First-principles data

According to r2SCAN, monoclinic Ir₃Rh₆Ti (C2/m) has a bulk modulus B of 296 GPa, a modulus of rigidity of 168 GPa and a Young's modulus of 424 GPa.
According to r2SCAN, monoclinic NiLiO₂ (C2/m) has a bulk modulus B of 140 GPa, a modulus of rigidity of 83 GPa and a Young's modulus of 207 GPa.
According to r2SCAN, orthorhombic RuYB₂ (Pnma) has a bulk modulus B of 191 GPa, a modulus of rigidity of 115 GPa and a Young's modulus of 288 GPa.
At the r2SCAN+rVV10 level, Tl2HfSe3 (P21/m) shows a bulk modulus B of 35 GPa, a modulus of rigidity of 18 GPa and a Young's modulus of 46 GPa.